Calculated properties

Crystal, System, Functional, Remark, Result
non-crystalline InGaZnO₄ formed by cooling at 270 kelvin per picosecond, "O atom (neighbours Ga at 1.79 Å (which has 4 O), Ga at 1.88 Å (5 O), Zn at 2.01 Å (5 O)), quench 4, defect-free, rearranged to lower energy, 1 eV broadening, energies calibrated to expt. ZnO peak", LAK with a full core hole on r²SCAN geometries, not checked against measurements; a learned potential made the glass, O K-edge absorption intensity at the top of peak 1 of 2 (as a cross section) 1.25 Mb; σ_abs at O K-edge peak 2 of 2 0.63 Mb
amorphous In-Zn oxide (In:Zn = 1:1), "O atom (neighbours Zn at 1.94 Å (which has 4 O), Zn at 1.97 Å (4 O), In at 2.13 Å (6 O); 2.43 Å from the defect) at an O vacancy (charge +2; the missing O was bonded to 4 In; nearest metals In at 2.1 Å, In at 2.3 Å, In at 2.3 Å, In at 2.6 Å and Zn at 3.0 Å), 1 eV broadening, energy scale calibrated to ZnO's measured peak", r²SCAN with a full core hole, not checked against measurements; a learned potential made the glass, O K-edge absorption intensity at the top of peak 1 of 3 (as a cross section) 0.73 Mb; σ_abs at O K-edge peak 2 of 3 0.70 Mb; maximum cross-section of the 3rd of 3 peaks in the O K-edge absorption spectrum 0.87 Mb
amorphous 5:1:3 indium-gallium-zinc oxide, "mean spectrum of 8 random O atoms, quenched, defect-free, sample ID 4, 1 eV broadening applied, energy calibrant: measured ZnO peak", r²SCAN with a full core hole, not checked against measurements; a learned potential made the glass, O K-edge absorption intensity at the top of peak 1 of 2 (as a cross section) 0.94 Mb; σ_abs at O K-edge peak 2 of 2 0.78 Mb
amorphous 1:1:2 indium-gallium-zinc oxide, "O atom (neighbours Ga at 1.81 Å (which has 4 O), In at 2.04 Å (5 O), In at 2.17 Å (6 O)), quench 4, defect-free, rearranged to lower energy, 1 eV broadening, energies calibrated to expt. ZnO peak", r²SCAN with half a core hole, not checked against measurements; a learned potential made the glass, O K-edge absorption intensity at the top of peak 1 of 2 (as a cross section) 0.90 Mb; σ_abs at O K-edge peak 2 of 2 1.06 Mb
amorphous In-Ga-Zn oxide (In:Ga:Zn = 4:2:3), "O atom (neighbours Zn at 1.93 Å (which has 4 O), Zn at 2.06 Å (4 O), Zn at 2.07 Å (4 O), In at 2.18 Å (5 O); 2.58 Å from the defect) at an O vacancy (charge +2; the missing O was bonded to 2 In and 2 Zn; nearest metals In at 2.2 Å, Zn at 2.3 Å, Zn at 2.4 Å, In at 2.5 Å and In at 3.4 Å), 1 eV broadening, energy scale calibrated to ZnO's measured peak", r²SCAN with a full core hole, not checked against measurements; a learned potential made the glass, O K-edge absorption intensity at the top of peak 1 of 2 (as a cross section) 1.01 Mb; σ_abs at O K-edge peak 2 of 2 0.76 Mb
amorphous In-Ga-Zn oxide (In:Ga:Zn = 3:1:1), "O atom (neighbours In at 2.07 Å (which has 5 O), In at 2.11 Å (5 O), In at 2.12 Å (5 O)), defect-free, quenched sample 2, 1 eV broadening, energy scale calibrated to ZnO's measured peak", LAK with a full core hole on r²SCAN geometries, not checked against measurements; a learned potential made the glass, O K-edge absorption intensity at the top of peak 1 of 3 (as a cross section) 1.02 Mb; σ_abs at O K-edge peak 2 of 3 0.51 Mb; maximum cross-section of the 3rd of 3 peaks in the O K-edge absorption spectrum 0.78 Mb
amorphous 3:1:2 indium-gallium-zinc oxide, "O atom (neighbours Ga at 1.85 Å (which has 4 O), In at 2.11 Å (5 O), In at 2.13 Å (6 O)), quenched, defect-free, sample ID 4, 1 eV broadening applied, energy calibrant: measured ZnO peak", r²SCAN with a full core hole, not checked against measurements; a learned potential made the glass, O K-edge absorption intensity at the top of peak 1 of 2 (as a cross section) 0.78 Mb; σ_abs at O K-edge peak 2 of 2 1.29 Mb
amorphous 1:2:1 indium-gallium-zinc oxide, "mean spectrum of 8 random O atoms, quenched, defect-free, sample ID 1, 1 eV broadening applied, energy calibrant: measured ZnO peak", r²SCAN with a full core hole, not checked against measurements; a learned potential made the glass, O K-edge peak absorption cross section (single peak) 0.96 Mb